| Crystal | Symmetry | Case | Method | Remark | Electron band mass [m_e] |
|---|---|---|---|---|---|
| La2YLuO6 | P3m1, No. 156 | - | DFT (PBEsol) | - | 1.01 |
| Y4HfTi2SnO14 | C2/m, No. 12 | - | DFT (PBE) | doubtful | 1.75 |
| MgInGaO4 | Imma, No. 74 | - | DFT (PBE) | - | 0.26 |
| rock-salt MgSe | Fm-3m | - | DFT (PBEsol) | - | 0.28 |
| bismuth telluride | R-3m, No. 166 | 2D form, 1 ML | vdW-DF-cx | - | 0.10 |
| Na2LiCo3O6 | C2/m, No. 12 | - | DFT (PBE) | - | 2.04 |
| ScAlCl6 | R-3, No. 148 | - | DFT (PBE) | - | 1.31 |
| Cs3Sn2PbI9 | P-3m1 | - | r2SCAN meta-GGA | - | 0.13 |
| BiSbTe3 | P2/m, No. 10 | 2D form, 1 ML | PBE+D3(BJ) | - | 0.10 |
| Zn6MoWN8 | Pm, No. 6 | - | GLLB-SC | - | 1.54 |
| Al8As3PSb4 | R3m, No. 160 | - | DFT (PBEsol) | - | 0.11 |
| hexagonal gallium(II) sulfide | - | - | PBE+D3(BJ) | - | 0.59 |